Simulation summary

Task: estimate the HSE06+D3 result for chalcopyrite AgInTe2.
Answer: computed least direct gap 1.12 eV
As measured, it has a smallest direct gap of 1.12 eV (300 K, absorption).

Task: estimate the PBE+U result for scacchite (MnCl2) [R-3m].
Answer: formation energy -1.66 eV/atom
In the lab, it shows a formation enthalpy of -482.4 kJ/mol (298 K).